Computed values

Bi2Ga4O9 in Pbam, electrons
functional: HSE06 with spin–orbit coupling
thermopower at 900 K for a doping level of 1e+18 cm⁻³: -626 uV/K
thermopower at 900 K for a doping level of 1e+19 cm⁻³: -428 uV/K
thermopower at 900 K for a doping level of 1e+20 cm⁻³: -239 uV/K
thermopower at 900 K for a doping level of 1e+21 cm⁻³: -89 uV/K

CaMgO₂ in Pmmn, no. 59, T/K = 300
functional: r²SCAN
lattice thermal conductivity along the a axis: 7.7 W/m-K
phonon thermal conductivity along b: 5.5 W/m-K
c-axis lattice thermal conductivity: 5.0 W/m-K

Ba₂CaCu₂HgO₆ (Hg1212)
functional: r²SCAN
minimum copper–oxygen bond distance d_min: 1.93 angstrom
minimum mercury–oxygen bond distance d_min: 1.98 angstrom
minimum calcium–oxygen bond distance d_min: 2.48 angstrom
minimum barium–oxygen bond distance d_min: 2.72 angstrom

SrZr2F10 in C2/c, electrons
functional: HSE06 with spin–orbit coupling
thermopower at 600 K for a doping level of 1e+18 cm⁻³: -737 uV/K
thermopower at 600 K for a doping level of 1e+19 cm⁻³: -539 uV/K
thermopower at 600 K for a doping level of 1e+20 cm⁻³: -341 uV/K
thermopower at 600 K for a doping level of 1e+21 cm⁻³: -149 uV/K

SrCu2Sb2 in P4/nmm
functional: r²SCAN
mean onsite force constant of the strontium atoms: 53 N/m
mean onsite force constant of the copper atoms: 55 N/m
mean onsite force constant of the antimony atoms: 107 N/m

SSeSi in P2₁/c, no. 14, T/K = 300
functional: r2SCAN+rVV10
lattice thermal conductivity (kL): 3.3 W/m-K
phonon thermal conductivity of the isotopically pure crystal: 3.4 W/m-K
lattice thermal conductivity κL for 100 nm grains: 2.5 W/m-K
lattice thermal diffusivity: 2.3 mm²/s
CV: 1.40 MJ/(m³ K)
heat-capacity-weighted anharmonic phonon linewidth as a percentage of frequency: 0.94

half-Heusler BiHfRh
functional: r²SCAN
effective LO phonon energy ħω_LO: 26 meV

Sr3CaSn4O12 in Pm
functional: r²SCAN
remark: signs depend on the cell's orientation
piezoelectric coefficient e11: -0.15 C/m²
piezoelectric coefficient e12: 0.16 C/m²
piezoelectric coefficient e13: -0.03 C/m²
piezoelectric coefficient e15: -0.09 C/m²
piezoelectric coefficient e24: -0.14 C/m²
piezoelectric coefficient e26: -0.11 C/m²

Ba4Ti3O10 in Fmm2
functional: r²SCAN
remark: signs depend on the cell's orientation
r33: -21.9 pm/V
r51: -14.2 pm/V
r13: -10.2 pm/V
r42: -9.21 pm/V
r23: -8.30 pm/V

spinel N₄Zr₃, T/K = 300
functional: r²SCAN
cubic-to-harmonic force ratio in percent at classical thermal displacements: 13
percent 4-phonon contribution to τ⁻¹ of heat-carrying phonons: 7
100 × κC/(κP + κC): 7

3R-MoSe₂
functional: r2SCAN+rVV10
pressure derivative of the highest mode frequency: 1.5 cm-1/GPa
Grüneisen parameter γi of the highest-wavenumber mode: 0.16
lowest Grüneisen parameter among modes from 50 cm-1 upward: 0.16
bulk modulus of elasticity: 37 GPa
measured: MoSe2 (P63/mmc): bulk modulus = 45.7 GPa

F₈HfSn₂ in C2/m, no. 12, holes
functional: r2SCAN with spin–orbit coupling
maximum PF/τ at 300 K: 7.5 ×10¹⁰ W/(m K² s)
maximum PF/τ at 600 K: 19 ×10¹⁰ W/(m K² s)
maximum PF/τ at 900 K: 23 ×10¹⁰ W/(m K² s)